1. W₄S₃Se₅ (P3m1), -2.4% isotropic strain within the (0001) plane: r2SCAN+D3(BJ) strain normal to the (0001) plane 0.960 %
2. Ge₂Si (I4̄m2): HSE12s theoretical smallest direct gap 1.038 eV
3. primitive-mixed CuAu Cu₂ZnSnS₄, -1.2% isotropic strain within the (001) plane: r2SCAN+D3(BJ) theoretical band gap 0.22 eV
4. Lu2TaNbO8 (I-4): SevenNet-l3i5 (machine-learned potential) highest zone-centre vibration of the computed cell 772.5 cm⁻¹